Computed values

r²SCAN+rVV10 run on BaCa2SbP (space group P4mm, No. 99) finished: mean on site force constant (Ba) = 45 N/m, mean on site force constant (Ca) = 85 N/m, mean on site force constant (Sb) = 57 N/m, mean on site force constant (P) = 113 N/m
PBEsol+U run on Sr2Cu3O5 (space group Cmmm, No. 65) (remark: without LO-TO splitting) finished: top optical phonon = 585 cm⁻¹
r²SCAN run on HoAgPb (space group P63mc, No. 186) finished: resistivity rise at 300 K = 0.34 % per K, resistivity at 77 K = 7.5 μΩ cm, resistivity of 8nm wire along best of three axes at 300 K = 86 μΩ cm, current weighted mean free path at 300 K = 25 nm, Drude lifetime at 300 K = 36 fs, electronic thermal conductivity by Wiedemann Franz at 300 K = 21 W/(m K)
r²SCAN run on AgCu2SbS4 (space group I-42m, No. 121) finished: mean linear thermal expansion (100 K) = 5.0 ppm/K, mean linear thermal expansion (200 K) = 9.3 ppm/K, mean linear thermal expansion (300 K) = 10.6 ppm/K, mean linear thermal expansion (400 K) = 11.2 ppm/K, mean linear thermal expansion (500 K) = 11.5 ppm/K, mean linear thermal expansion (700 K) = 11.7 ppm/K